compound	symmetry	functional	electronic part of the relative permittivity at the r²SCAN level	observed
NaNbS3	R3c	r²SCAN	10.63	-
ZnGeSbP	Cc	r²SCAN	14.30	-
BiTeI	P3m1	r²SCAN	12.18	electronic permittivity = 19 (in the basal plane)
RbHg2PBr2	P-4m2	r²SCAN	5.63	-